Computed values

[PET-MAD-S 1.6 (machine-learned potential)] RhAuCd2In2 (space group P4/mmm), 2 + 2 superlattice: G_H = 12.19 GPa, Hill-averaged Young's modulus = 34.72 GPa, second-order elastic constant C11 = 89.78 GPa, second-order elastic constant C12 = 71.89 GPa, second-order elastic constant C13 = 66.80 GPa, second-order elastic constant C33 = 92.98 GPa
[DFT-LDA] NiSiGe (space group P4/nmm), 1 + 1 superlattice: average DOS within approximately ±0.4 eV of the Fermi level = 0.320 states/eV per atom
[DFT (r2SCAN)] KInSb (potassium indium antimonide) (space group #12): E_form = -0.51 eV/atom
[r2SCAN+rVV10] Ni₂SnTe₂ (nickel tin telluride), two-dimensional (2D) nanosheet, two monolayers stacked with a 180° twist, tellurium above tin: average DOS within approximately ±0.2 eV of the Fermi level = 0.585 states/eV per atom